At the r²SCAN+rVV10 shifted to the HSE06 gap level, C10H12BrNO3S (P21) shows a long-wavelength index of refraction of 1.72, an ion-clamped dielectric constant of 2.95, a RI at 589 nm of 1.75, a Δn (long-wavelength limit) of 0.199, a birefringence at 589 nm of 0.230 and a νd of 30.
At the r²SCAN+U level, Na2InVF8 (sodium indium vanadium fluoride) (Cmmm) shows a magnetic moment at the V site of 1.50 μB.
According to r²SCAN, RhZn3 (I4/mmm) has an ε2 at 0.5 eV excluding the intraband (Drude) term of 58, an ε2 at 0.75 eV excluding the intraband (Drude) term of 32, an ε2 at 1 eV excluding the intraband (Drude) term of 34, an ε2 at 1.25 eV excluding the intraband (Drude) term of 21, an ε2 at 1.5 eV excluding the intraband (Drude) term of 17 and an ε2 at 2 eV excluding the intraband (Drude) term of 14.
At the r²SCAN level, Ni4ZnSi (nickel zinc silicide) (C2/m) shows a Ni-3d N(EF) per eV per Ni atom of 0.59, a Zn-3d N(EF) per eV per Zn atom of 0.016 and a Si-3p N(EF) per eV per Si atom of 0.25.
According to r²SCAN, ZnGa4Al intermetallic (C2/c) has a CIELAB lightness L* of 95, a CIELAB a* of 0.00, a b* value of 0.00 and a metric chroma C*ab of 0.00.
According to r²SCAN+rVV10, LaRhBi2 (I4/mmm) has an ε1 at 633 nm of -2.9 and an imaginary part of the dielectric function at 633 nm of 13.
At the r²SCAN level, Na6MoN4 (sodium molybdenum nitride) (P63mc) shows an average volume of sodium atoms by Bader partitioning of 9.4 Å^3, an average volume of molybdenum atoms by Bader partitioning of 11.7 Å^3 and an average volume of nitrogen atoms by Bader partitioning of 23.0 Å^3.
According to r²SCAN, Ti3FeCu2Al3 (P-62m) has an occupation n_3d per Ti atom of 3.0, a barycentre of the filled part of the Ti 3d band referenced to the Fermi energy of -1.86 eV, an occupation n_3d per Fe atom of 7.0, a barycentre of the filled part of the Fe 3d band referenced to the Fermi energy of -2.23 eV, an occupation n_3d per Cu atom of 9.7 and a barycentre of the filled part of the Cu 3d band referenced to the Fermi energy of -3.45 eV.
At the HSE06 level, Cl4INa (C2/c) shows a calculated minimum vertical gap between the valence and conduction bands of 3.42 eV, a calculated electronic band gap Eg with SOC included of 3.27 eV and a calculated lowest direct energy gap with spin–orbit effects of 3.31 eV.
At the HSE06 level, monoclinic O3W (P21/c) shows a calculated band-gap energy of 2.93 eV. As measured, it has a band gap of 2.71 eV (monoclinic I (γ-O3W), powder, quasi-cubic crystals, mixed {002}, {200}, {020} facets).
According to r²SCAN, V5Rh6Zn intermetallic (Immm) has a total magnetic moment per atom of 0.00 μ_B/atom.
At the r²SCAN level, SrPt2In2 intermetallic (C2/m) shows an average Bader charge of Sr of 1.45 e, an average Bader charge of Pt of -1.13 e and an average Bader charge of In of 0.40 e.